DFT results

AuCu3-type UIr<sub>3</sub> by r²SCAN => spin polarisation of the current, negative for the minority spin -10 %, lowest plasma frequency of any direction 4.48 eV, highest plasma frequency of any direction 4.48 eV, resistivity times mean free path 10.1 10⁻¹⁶ Ω m², resistivity times mean free path, along the best axis 10.1 10⁻¹⁶ Ω m², resistivity times mean free path, along the worst axis 10.1 10⁻¹⁶ Ω m²
Cu<sub>2</sub>Ta<sub>4</sub>O<sub>11</sub> (space group C2/c) by HSE => calculated band gap 2.59 eV
Li<sub>3</sub>Bi<sub>3</sub>Si<sub>2</sub>O<sub>10</sub>(10-2) surface (space group Pc) by r²SCAN => surface energy 0.66 J/m2
Ag2Ga2Te3Se (space group C2) by DD-RSH-CAM with spin-orbit coupling => calculated excess of the least direct gap over the band gap by DD-RSH-CAM 0.00 eV
Ba3In2O5F2 (space group I4/mmm) by r²SCAN+rVV10 => density 6.38 g/cm³, energy above competing phases 10 meV/atom, cohesive energy 5.18 eV/atom
K<sub>2</sub>SnBi (space group Pbcm) by r²SCAN+rVV10 => mean energy of a set of vacancies 0.61 eV
CsTaB<sub>2</sub>O<sub>6</sub> (space group Pmn2<sub>1</sub>) by derived from HSE06+D3, and from the study of self-trapping (r²SCAN, with the carrier's self-interaction removed), with any spin-orbit correction => calculated band gap, with any spin-orbit shift, less the depth of the self-trapped hole's level 2.41 eV
Ba3PbSn12O16 (space group P-6) by r²SCANh => calculated band gap with spin-orbit coupling 2.43 eV, density 6.25 g/cm³, energy above competing phases 72 meV/atom
CaAg2Al3 (space group P6/mmm) by GGA-PBEsol => bulk modulus 81 GPa
Zr<sub>7</sub>IrO<sub>16</sub> (space group P1) by r²SCAN => formation energy -3.31 eV/atom
Fe3Ni3Pt2 (space group Pmmm), (112) surface by r²SCAN => adsorption energy of O by r2SCAN -0.75 eV, adsorption energy of N by r2SCAN -0.30 eV, adsorption energy of N less that of O by r2SCAN 0.444 eV
Hf2Te (space group P4/nmm) by r²SCAN+rVV10 => surface energy of the lowest termination of the easiest face 0.24 J/m², work function of the lowest termination of the easiest face 3.94 eV